| crystal | space group | case | method | result |
|---|---|---|---|---|
| silicon monoselenide | Cmc2$_{1}$ | - | the study of doping limits (r2SCAN+rVV10, against HSE06's band edges) | n-type doping limit below the conduction-band bottom -0.306 eV; p-type doping limit above the valence-band top -1.34 eV |
| scandium sesquisulfide | Fddd | Sn atom occupying a Sc lattice site | r2SCAN, against HSE06's band edges | defect's donor level, below the conduction-band bottom 0.68 eV; defect's acceptor level, above the valence-band top 1.43 eV; defect's deepest level, from the nearer band edge 0.68 eV |
| Ca$_{7}$Mg$_{24}$ZnO$_{32}$ | Fmmm | - | r2SCAN0 | net magnetic moment 0.00 μB per atom |
| Ca$_{4}$As$_{2}$Se (2 1 1) surface | I$\bar{4}$2d | - | r2SCAN | surface energy 0.79 J/m² |
| Mo$_{2}$SbS$_{2}$ | P2$_{1}$/m | - | r2SCAN | formation energy -0.61 eV per atom |
| ScMg$_{2}$In$_{3}$ | Cmmm | - | r2SCAN | formation energy -0.33 eV per atom |
| MgCd$_{7}$Be$_{8}$O$_{16}$ | I$\bar{4}$ | - | r2SCANh | calculated band gap with spin-orbit coupling 2.94 eV; density 5.84 g/cm³; energy above competing phases 127 meV/atom |
| Ba2CuO2Br | R-3m | - | r2SCAN | depth of the self-trapped hole's level 1.06 eV; hole self-trapping energy 0.47 eV |